Simulation summary

zirconium gallium silicide Zr4GaSi (space group No. 97), neutral Si vacancy (V_Si), 24-atom supercell by r2SCAN+D3(BJ) -> electronic DOS in a window of about ±0.4 eV centered on the Fermi energy 0.784 states/eV per atom
yttrium molybdenum nitride YMoN3 (space group No. 11), (010)-oriented surface, d_slab = 5.4 Å by LDA (remark: doubtful: it includes the strain energy of another functional's geometry) -> surface energy per unit area 1.61 J/m2
La2NiGa6 intermetallic (space group No. 225), (111)-oriented surface, d_slab = 10.2 Å by r²SCAN -> average nearest-neighbor distance 2.610 Å, height difference between the highest and lowest nuclei in the film 7.880 Å, minimum distance between any two atoms 2.451 Å
RuNi2Cu2 intermetallic (space group No. 166), (11-20)-oriented surface, d_slab = 6.4 Å by PET-OMat-S (machine-learned potential) -> surface energy per unit area 2.14 J/m2